## HfSn2S6, substitutional bismuth on the tin site in a sheet, 1/8 substitution
HSE06 hybrid DFT results
remark: doubtful
net magnetic moment of the simulation cell (spin only): 1 μ_B

## CuSe2Br (space group P21/c, No. 14), substitutional arsenic on the selenium site (site 1 of 2), 1/16 substitution
rVV10 results
net magnetic moment of the simulation cell (spin only): 0.993 μ_B
largest atomic spin magnetic moment: 0.157 μ_B

## wurtzite CdSe, substitutional vanadium on the cadmium site, 1/18 substitution
r2SCAN meta-GGA results
remark: doubtful: the moment doesn't fit the electron count, so bands are partly filled on this k-mesh
net magnetic moment of the simulation cell (spin only): 2.75 μ_B
largest atomic spin magnetic moment: 2.400 μ_B

## ordered SnS0.8Se1.2 (space group P3m1, No. 156), substitutional antimony on the tin site (site 4 of 5), 1/15 substitution
HSE06+D3(BJ) results
remark: doubtful
net magnetic moment of the simulation cell (spin only): 0.500 μ_B
largest atomic spin magnetic moment: 0.078 μ_B

## TiMnTe4 (space group P-3m1, No. 164), substitutional phosphorus on the tellurium site (next to 3 Ti), 1/16 substitution
HSEsol results
net magnetic moment of the simulation cell (spin only): 12.47 μ_B
largest atomic spin magnetic moment: 3.978 μ_B

## 2H-BaNiO3 (space group P63/mmc, No. 194), substitutional tungsten on the nickel site, 1/6 substitution
PBEsol+U results
net magnetic moment of the simulation cell (spin only): 2 μ_B
largest atomic spin magnetic moment: 0.878 μ_B

## NaH4AsO5 (space group P21/m, No. 11), substitutional nitrogen on the oxygen site (next to 1 As and 3 H), with 10% nitrogen
GGA-PBEsol results
net magnetic moment of the simulation cell (spin only): 1 μ_B
largest atomic spin magnetic moment: 0.461 μ_B

## ordered GaSe0.625S0.375 (space group P3m1, No. 156), substitutional zinc on the gallium site (site 2 of 8), 1/24 substitution
DFT-LDA results
remark: doubtful
net magnetic moment of the simulation cell (spin only): 0.117 μ_B
largest atomic spin magnetic moment: 0.027 μ_B

## La2STe2 (space group Cmc21, No. 36), substitutional antimony on the tellurium site (10-fold site), 1/12 substitution
TM results
net magnetic moment of the simulation cell (spin only): 1 μ_B
largest atomic spin magnetic moment: 0.229 μ_B

## Ba2LaTaO6 (space group C2/m), As substituting for O (4-fold site), 1 in 24
HLE16 results
net magnetic moment of the simulation cell (spin only): 1.035 μ_B
largest atomic spin magnetic moment: 0.404 μ_B

## ordered In0.2Ga0.8N (space group Cm, No. 8), neutral gallium vacancy (site 1 of 4), calculated in a cell of 30 atoms
GGA-PBEsol results
net magnetic moment of the simulation cell (spin only): 3 μ_B
largest atomic spin magnetic moment: 0.510 μ_B

## ZnSnF6 (space group R-3, No. 148), substitutional gallium on the tin site, 1/4 substitution
BEEF-vdW results
net magnetic moment of the simulation cell (spin only): 1 μ_B
largest atomic spin magnetic moment: 0.111 μ_B

## CaB2N3H13 (space group P21/c, No. 14), substitutional carbon on the nitrogen site (site 3 of 3), 1/12 substitution
PBEsol+D3(BJ) results
net magnetic moment of the simulation cell (spin only): 0.999 μ_B
largest atomic spin magnetic moment: 0.433 μ_B

## Al8PAs5Sb2 (space group Cm, No. 8), neutral arsenic vacancy (site 4 of 5), calculated in a cell of 32 atoms
r2SCAN meta-GGA results
remark: doubtful
net magnetic moment of the simulation cell (spin only): 0.111 μ_B
largest atomic spin magnetic moment: 0.036 μ_B

## hexagonal InGaO3, substitutional ruthenium on the indium site, 1/6 substitution
vdW-DF-cx results
net magnetic moment of the simulation cell (spin only): 1.062 μ_B
largest atomic spin magnetic moment: 0.860 μ_B

## InGaZnO4 (space group R3m, No. 160), substitutional hydrogen on the gallium site, 1/4 substitution
mBEEF results
net magnetic moment of the simulation cell (spin only): 2 μ_B
largest atomic spin magnetic moment: 0.201 μ_B

## kesterite-type Cu2ZnSnS4, substitutional cobalt on the tin site, 1/5 substitution
r2SCAN+rVV10 results
net magnetic moment of the simulation cell (spin only): 1.066 μ_B
largest atomic spin magnetic moment: 2.044 μ_B

## Ag2In2S3Te (space group C2, No. 5), substitutional arsenic on the tellurium site, with 20% arsenic
mBJ results
net magnetic moment of the simulation cell (spin only): 1 μ_B
largest atomic spin magnetic moment: 0.315 μ_B

## h-Fe3O4 (space group Cmcm, No. 63), substitutional vanadium on the iron site (site 1 of 2), 1/18 substitution
HSE06 hybrid DFT results
remark: not the ground state
net magnetic moment of the simulation cell (spin only): 81 μ_B
largest atomic spin magnetic moment: 4.128 μ_B

## Mg2AsN3 (space group Cmc21, No. 36), substitutional selenium on the nitrogen site (next to 1 As), 1/24 substitution
vdW-DF-cx results
net magnetic moment of the simulation cell (spin only): 1 μ_B
largest atomic spin magnetic moment: 0.314 μ_B

## HgZn3S2Se2 (space group P3m1, No. 156), neutral mercury vacancy (next to 4 Se), calculated in a cell of 48 atoms
r2SCAN meta-GGA results
remark: doubtful
net magnetic moment of the simulation cell (spin only): 0.235 μ_B
largest atomic spin magnetic moment: 0.049 μ_B

## Cu2FeSiSe4 (space group Fmm2, No. 42), substitutional antimony on the silicon site, 1/4 substitution
r2SCAN meta-GGA results
remark: doubtful: the moment doesn't fit the electron count, so bands are partly filled on this k-mesh
net magnetic moment of the simulation cell (spin only): 0.603 μ_B
largest atomic spin magnetic moment: 3.393 μ_B

## Cs2MgCdP2 (space group P-4m2, No. 115), neutral phosphorus vacancy, calculated in a cell of 24 atoms
DFT-LDA results
remark: doubtful
net magnetic moment of the simulation cell (spin only): 0.403 μ_B
largest atomic spin magnetic moment: 0.035 μ_B

## beta-Ge3N4 (space group P63/m, No. 176), substitutional beryllium on the germanium site, 1/18 substitution
r2SCAN+rVV10 results
net magnetic moment of the simulation cell (spin only): 2 μ_B
largest atomic spin magnetic moment: 0.570 μ_B